First-principles data

Crystal, Space group, Case, Functional, Remark, Result
In4TeSe2S, P3m1, -, PBE+D3(BJ), -, B0 27 GPa
MgPr3Ni14, R3m, -, DFT-PBE, -, cell length a 4.977 Å; lattice constant c 36.05 Å
ordered Ge0.5Si0.5O2, P6_3, "ordered, space group P3, 100% unlike pairs", rigid-ion Morse (force field), doubtful, volume 18.9 Å3/atom
GaTaC2, R3m, -, DFT-PBE, -, D_calc 8.221 g/cm^3; ⟨dNN⟩ 2.033 Å; cell length a 3.441 Å; lattice constant c 16.23 Å; ⟨d⟩ from the Ta site to its 4 NNs 2.063 Å
ordered WS1.25Se0.75, Cm, +0.5% axial strain in the [001] direction, PBE+D3(BJ), -, volume 18.4 Å3/atom
Li4AgCl5, Immm, -, PET-OMat-S (machine-learned potential), -, Hill shear modulus 15.67 GPa; polycrystalline Young's modulus (Hill) 40.56 GPa; Voigt-Reuss-Hill Poisson ratio ν_VRH 0.294; longitudinal wave velocity of the polycrystalline aggregate 4.355 km s⁻¹; shear sound speed (polycrystalline) 2.352 km s⁻¹; Debye temperature derived from elastic moduli 296.4 K
ZnAl2CGe, P3m1, external pressure of 16 GPa, PET-OMAD-S (machine-learned potential), -, volume 13.3 Å3/atom
NaFe2O3, P-3m1, "+1.5% strain along the [1-100] axis, no transverse cell relaxation", DFT-PBE, not the ground state, ⟨dNN⟩ 2.140 Å; minimum distance from Na to its nearest neighbors 2.415 Å; largest Na–ligand distance in the first coordination shell 2.422 Å